## a free-standing (100) film of 6 cation layers cut from rutile (P42/mnm) TiO2, 2×2 cell, with 8 H2O taken up on each face per 54 Å² cell
r2SCAN+rVV10 results
remark: not checked against measurements; these methods wrongly put other TiO2 phases below rutile
formation energy from bulk rutile (P42/mnm) and free H2O molecules at 0 K: -299.5 meV per cation